Fe2CoGe (P4/mmm) was studied in HSE03, where its calculated band gap equals 0.0 eV.
Li2MgSiS4 (I-4) (+2% biaxial strain in the (001) plane) was studied in DFT-PBEsol, where its hole mass (harmonic mean over directions) equals 1.205 m_e, its energy relative to the unstrained cell equals 1.557 meV/atom and its mean in-plane stress, positive in tension equals 0.645 GPa.
KZnCoH6 (P312) (at 10 GPa) was studied in DFT-PBEsol, where its change in volume equals -17.49 %.
monoclinic BaSrGe2Se4 (P2/m, no. 10) was studied in DFT-r2SCAN, where its bulk modulus equals 49 GPa.
Within MACE-MPA-0 (machine-learned potential), cubic As2Ir2O7 (Fd-3m, no. 227) (remark: without LO-TO splitting) is found to have a top optical phonon of 656 cm-1.
Within DFT-PBEsol, tetragonal ruthenium zinc silicide Ru3ZnSi2 (P4/mmm, no. 123) (pressure: 3 GPa) is found to have a density of states within about 0.2 eV of the Fermi level of 0.623 states/eV per atom.
trigonal hafnium zirconium niobium sulfide Hf2ZrNbS8 (P3m1, no. 156) (-0.8% axial strain in the [1-100] direction) was studied in r2SCAN+D3(BJ), where its density of states within about 0.4 eV of the Fermi level equals 0.213 states/eV per atom, its energy relative to the unstrained cell equals 0.673 meV/atom and its uniaxial stress, positive in tension equals -1.167 GPa.
cubic sodium calcium yttrium sulfide Na3CaYS4 (P-43m, no. 215) was studied in PET-OMat-S (machine-learned potential), where its shear modulus (Hill average) equals 14.21 GPa, its Young's modulus (Hill average) equals 37.93 GPa, its elastic constant C11 equals 56.75 GPa, its elastic constant C12 equals 29.04 GPa, its elastic constant C44 equals 14.44 GPa and its Poisson's ratio (Hill average) equals 0.335.
Cd5Zn2Se2Te5 (R3m) was studied in DFT-PBEsol (remark: doubtful: the gap is so narrow that the bands may be inverted), where its mean electron mass equals 0.05 m_e.
rhombohedral gallium lutetium oxide GaLuO3 (R3m, no. 160) was studied in DFT-PBEsol (remark: doubtful: the cell is unstable against strain in DFT), where its elastic constant C11 equals 69.04 GPa, its elastic constant C12 equals 244.9 GPa, its elastic constant C13 equals 81.53 GPa, its elastic constant C33 equals 214.7 GPa and its elastic constant C44 equals 22.80 GPa.
Within DFT-r2SCAN, monoclinic titanium vanadium oxide TiVO4 (C2/m, no. 12) (remark: doubtful) is found to have a hole mass (harmonic mean over directions) of 4.068 m_e.
InSnS (R-3m) was studied in r2SCAN+rVV10 (remark: doubtful: it includes the strain energy of another functional's geometry), where its energy of formation equals -0.4 eV/atom.
Within DFT-r2SCAN, hexagonal close-packed Ni is found to have a net moment of 0.7 μB/atom. Experimentally, Ni (Fm-3m) has a saturation moment per atom of 0.6 μB (bulk).
Within PET-OMat-S+D3(BJ) (machine-learned potential), cubic scandium carbide Sc4C3 (I-43d, no. 220) (+0.5% isotropic strain within the (001) plane) is found to have an energy relative to the unstrained cell of 0.422 meV/atom and a mean in-plane stress, positive in tension of 1.028 GPa.
Within EAM (force field), monoclinic Fe5Co2 intermetallic (C2/m, no. 12) (-1.5% axial strain in the [010] direction) is found to have an energy relative to the unstrained cell of 0.764 meV/atom and a uniaxial stress, positive in tension of -1.404 GPa.
triclinic C10H10Cl2CdN6O2 (P-1, no. 2) (+2.4% biaxial strain in (001), no Poisson relaxation) was studied in r2SCANh, where its calculated smallest direct gap equals 3.784 eV.
Co4PtPd2Ni3 (P4mm) was studied in DFT-PBEsol, where its bulk modulus equals 229 GPa.
Ta3MoC4 (R-3m) was studied in r2SCAN+SOC, where its density of states within about 0.2 eV of the Fermi level equals 0.354 states/eV per atom.
Within vdW-DF3-opt1, orthorhombic La2Fe2CoPtB4 (C222, no. 21) (+1.5% axial strain in the [001] direction) is found to have a density of states within about 0.2 eV of the Fermi level of 0.489 states/eV per atom.
FrK2NbO4 (I-42m) (+3% shear strain between [110] and [001]) was studied in B3PW91, where its calculated smallest direct gap equals 5.500 eV.
cubic beryllium copper telluride BeCu3Te4 (P-43m, no. 215) was studied in SevenNet-0 (machine-learned potential), where its lowest optical phonon at the zone centre (negative if imaginary) equals 31.14 cm⁻¹.
orthorhombic VFeIrNi intermetallic (Pmmm, no. 47) (-1% isotropic strain within the (001) plane) was studied in optB86b-vdW (remark: doubtful), where its density of states within about 0.2 eV of the Fermi level equals 0.696 states/eV per atom, its mean Fermi velocity equals 3.135 10⁵ m/s, its spin polarisation near the Fermi level equals -25.23 % and its largest spin moment on one atom equals 1.843 μB.
MgAl2PbO6 (R3) (on the lattice of MgAl2GeO6) was studied in DFT-HSE06, where its calculated smallest direct gap equals 3.465 eV.
monoclinic InGa6P4Sb3 (Cm, no. 8) was studied in r2SCANh, where its calculated band gap equals 0.8 eV.